[r2SCAN-L] tetragonal PdCu₂Al₃ (No. 123), under biaxial strain of -0.8% in the (001) plane (remark: doubtful): energy difference ΔE with respect to the unstrained lattice = 0.617 meV atom⁻¹
[AM05] Co2AgCuAl6 (P3m1), at 12 GPa: cell volume per atom = 13.5 A^3/atom
[HSE] trigonal AgAuNiBi (No. 156) (remark: without LO-TO splitting): highest optical phonon frequency at Γ = 207 cm⁻¹
[PBEsol+DMFT] hexagonal PrNi₅ (No. 191), under biaxial strain of +2.4% in the (0001) plane: maximum PM-phase persistent d-shell moment = 0.183 μ_B, largest instantaneous d-electron local moment = 1.030 μ_B, quasi-particle mass in units of the bare band mass = 1.804
[GGA-PBEsol] trigonal BeZn₂Se₂Te (No. 156): Debye temperature ΘD from the average sound velocity = 292.3 K
[GGA-PBEsol] CsAuTeSe2 (C2/c): bulk elastic modulus = 17 GPa
[r²SCAN] cubic ordered Nb₃Al₀.₅Ga₀.₅ (No. 200): a-axis lattice constant = 5.168 angstrom, density ρ = 7.869 g/cm^3, average distance from each atom to its closest neighbor = 2.631 angstrom
[r²SCAN] α-TeVO₄ (No. 14), under biaxial strain of +0.5% in the (100) plane: net spin moment = 0.17 Bohr magnetons per atom
[MACE-MPA-0 (machine-learned potential)] La2CoN3 (Immm) (remark: doubtful: the cell is unstable against strain in DFT): G_VRH = 61.08 GPa, VRH Young's modulus = 160.4 GPa, polycrystalline Poisson's ratio ν (Hill average) = 0.314, longitudinal sound velocity vl (polycrystalline) = 5.601 km/s, vt (polycrystal) = 2.919 km/s, Debye temperature ΘD from the average sound velocity = 397.6 K
[optB88-vdW] orthorhombic MgHg₄SeTe₄ (No. 44): heat of formation = -0.36 eV/atom
[PET-OMat-S (machine-learned potential)] monoclinic BaSrZnLaTe₄ (No. 10): G_VRH = 13.78 GPa, VRH Young's modulus = 35.80 GPa, polycrystalline Poisson's ratio ν (Hill average) = 0.299, longitudinal sound velocity vl (polycrystalline) = 2.981 km/s, vt (polycrystal) = 1.595 km/s, Debye temperature ΘD from the average sound velocity = 160.6 K
[GGA-PBEsol] Nb2IrGa3 (R-3m): D(E) averaged from about 0.2 eV below to about 0.2 eV above EF = 0.570 states/eV per atom
[r²SCAN] tetragonal K₃TaSe₄ (No. 121): lowest optical phonon frequency at Γ (imaginary shown as negative) = 15.70 cm⁻¹
[HLE16] alpha-bismuth(III) oxide: calculated minimum direct band gap = 3.348 eV [observed: Bi2O3 (β, tetragonal, P-421c): band gap = 2.58 eV]
[HSE] C6H8Cl2N2Pd (P2/c): calculated energy gap = 3.01 eV
[DFT-LDA] monoclinic C₈H₁₉AlCl₂N₂ (No. 4): heat of formation = -0.47 eV/atom